We ran RPBE on rescaled r2SCAN geometries on a free-standing 0.99 nm diameter [100] nanowire of TaN (Fm-3m) (32 atoms per repeat, as Ta16N16, 300 K, current along the wire) (remark: not checked against measurements; functionals differ widely on its moments) and found that its ballistic conductance is 9.04 G₀, its ballistic conductance normalised to cross-sectional area is 0.889 ×10¹⁵ S/m², its per-area ballistic conductance ratio (G/A)/(G/A)_bulk is 0.612, its relative conductivity σ/σ_bulk (constant-τ approximation, same τ for both) is 0.323 and its majority-spin fraction of the ballistic conductance is 54 %.
When [WOF2(OH)3]²⁻ dissolved in water (octahedral, one unpaired electron) is calculated with ωB97M-V/SMD//B3LYP-D4 with no outer waters, the net atomic charge of tungsten from intrinsic atomic orbitals is 1.95 e, the mean q_IAO per F ligand is -0.70 e, the O(oxo) IAO charge is -0.83 e, the mean IAO charge of the hydroxo ligands is -0.57 e, the IAO charge on the most positive H is 0.381 e and the spin population on W is 0.95.
When an O atom (neighbours Ga at 2.03 Å (which has 5 O), In at 2.08 Å (4 O), In at 2.14 Å (6 O); 2.39 Å from the defect) at an O vacancy (charge +2; the missing O was bonded to 4 In; nearest metals In at 2.2 Å, In at 2.4 Å, In at 2.6 Å, In at 2.7 Å and In at 3.5 Å) in amorphous In-Ga oxide (In:Ga = 2:1) is calculated with r²SCAN (remark: not checked against measurements; a learned potential made the glass; without the cell's charged background, about 0.2 eV higher per unit of positive charge; with the core hole its sign may differ), the initial-state O 1s binding energy relative to the average for oxygen in the defect-free film is -0.04 eV and the initial-state oxygen 1s core-electron binding energy minus that of the same atom without the defect is 0.74 eV.
When Sr incorporated on the Al sublattice in wurtzite aluminum nitride (No. 186) (charge +2, spin 3/2, about Cs symmetry, nucleus: Sr with 5 N at 2.26 to 2.93 Å, part of the defect, 2.3 Å from the atom with the most spin) is calculated with HSE06 (remark: the ground state is unsure; rough, as it's sensitive to the k-mesh; the isotropic part lacks core polarization), the isotropic ⁸⁷Sr hyperfine coupling constant is -37.2 MHz and the dipolar hyperfine coupling constant T of ⁸⁷Sr (A∥ = a_iso + 2T) is 2.97 MHz.
When adsorbed Al(CH3)2Cl on Al-terminated Al3Ta(110) carrying 8.6 pre-adsorbed C per nm² (cell cross-section 1.4 nm^2) is calculated with rev-vdW-DF2 (remark: the surface itself rearranges; an adsorbed state may be short-lived; it may split as it lands; the layer has a lower arrangement that the search missed; may include a further rebuilding of the surface), the nearest-neighbor distance from adsorbate Al to surface Al is 2.59 Å, the d(C_ads–Al_surf), shortest is 2.10 Å, the d(Cl_ads–Al_surf), shortest is 2.38 Å, the longest intra-adsorbate Al-C bond length is 2.23 Å and the d_Al–Cl of the adsorbed species is 2.31 Å.
We ran HISS on O-deficient site (V_O) with added S close to the a-HfO2/a-SiO2 interface (0.3 angstroms inside the HfO2 (amorphous) from interface 1) (remark: one site in one model; a lower structure may be missing; includes a wider rearrangement of the stack; not checked against measurements) and found that its detachment energy of sulfur as a free atom, with the charge state staying at +2 is 1.63 eV and its Eb(S) at EF = midgap of a-HfO2 (vs. free S atom, Eb > 0 means bound) is 3.75 eV.
We ran rev-vdW-DF2 on SiCl3 adsorbed on Si-terminated Mo3Si(110) precovered with 4.4 Cl per nm² (1.35 nm² cell) and found that its d(Si_ads–Mo_surf), shortest is 2.50 Å, its d(Cl_ads–Mo_surf), shortest is 2.58 Å and its longest intra-adsorbate Cl-Si bond length is 2.28 Å.
We ran HSE06 on a Ge dangling bond (backed by three Ge) with B in place of the Ge near the interface of HfO2 on Ge(001) (0.6 Å into the Ge from interface 2, the lower (001) face of Ge against HfO2) (remark: one site in one model; one charge is only metastable; this method missed its lab check) and found that its -1/-2 trap level above the germanium valence band edge is 1.21 eV.
When a Zn atom (bonded to 4 O; 3.52 Å from the defect) (the lower in coupling of 2 such) at interstitial H (charge -1; as a hydroxyl; nearest metals Zn at 2.2 Å, Zn at 2.4 Å, Zn at 2.5 Å, Zn at 2.5 Å and Zn at 2.6 Å) in a-In-Zn-O (cation ratio In:Zn = 1:3) is calculated with r²SCAN (remark: such values missed their lab check; a learned potential made the glass; it may ionize in a larger cell; metals trap two of the electrons, and in HSE06 such forms are almost never as stable as charge +1), the nuclear quadrupole coupling constant C_Q of ⁶⁷Zn is -25.9 MHz and the electric-field-gradient (EFG) asymmetry η is 0.70.
When Hf on In's site next to Li on Zn's site in InGaZnO4 (P2/m) (Ga and Zn ordered in rows, charge +1, spin 1/2, on the In site with 6 O at a mean 2.19 Å, about C1 symmetry, nucleus: Ga with 5 O at 1.86 to 2.11 Å, 1.97 Å from the atom with the most spin, the lower in isotropic coupling's size of 2 such) is calculated with PBEsol on HSE06 geometries (remark: the isotropic part lacks core polarization), the ⁶⁹Ga isotropic hyperfine coupling is -49.3 MHz and the b(⁶⁹Ga) (axial hf term, A∥ = a + 2b) is -0.68 MHz.
We ran HISS on interstitial fluorine in amorphous indium gallium zinc oxide (In:Ga:Zn = 1:1:2) (site where it relaxes to a fluoride ion in the -1 charge state, F coordinated to Zn (2.01 Å) and In (2.15 Å), Fermi level at the CBM, relative to ½F2) (remark: a learned potential made the glass; not checked against measurements; one site in one model; includes a lasting rearrangement of the glass) and found that its E^f (q = -1) is -4.22 eV.
We ran r²SCAN on an unsupported Ø 0.57 nm nanowire with [010] axial orientation, made of palladium monosilicide (No. 62) (6 atoms/cell, cell formula Pd3Si3) and found that its average relaxation-induced bond strain with respect to the ideal as-cut geometry is -4.5 % and its maximum transverse internuclear separation d_max in the wire is 4.4 Å.
We ran r2SCAN+rVV10 on a Mo atom (in F5Mo; bonded to 5 F, and to O of the surface) of reacted MoF6 (split into F5Mo (on O and Y) and F (on Y)) on C-type (bixbyite) Y2O3(111) without adsorbates (at a coverage of 0.52/nm²) (remark: other products may be lower) and found that its smallest bonded Mo–F distance is 1.83 Å, its longest Mo-F bond distance is 1.94 Å, its distance from adsorbate Mo to the bonded surface O atom is 1.78 Å and its z − z(top heavy atom of the adsorbate-free surface) is 2.1 Å.
We ran PBEsol on the band of the bend of SiH bonded to three Ru (mixed with the wag of H bonded to Ru and Si; antisymmetric stretch of H bonded to Ru and Si; the 3rd highest in wavenumber of 3 such; one mode per cell) at the reacting site before the step Cl* + SiH3* → SiH3Cl (earlier: SiH3Cl dissociates at its bond to Cl) on bare Ru(0001) (1.0 nm² cell) (remark: such values missed their lab check in r2SCAN+rVV10) and found that its vibrational frequency in the harmonic approximation is 491 cm⁻¹.
When the homogeneous gas reaction SiH3N(CH3)2 + F → SiH3N(CH2)(CH3) + HF (abstraction by F) is calculated with r2SCAN-D4//ωB97X-D3(BJ), the ΔH of reaction at 298 K is -190.5 kJ/mol.
When C2H2* → 2 CH* on Al-terminated Ni2Al3(10-11) is calculated with r2SCAN+rVV10//rev-vdW-DF2 (remark: not checked against measurements), the reaction energy at infinite separation of the adsorbed species is -1.81 eV.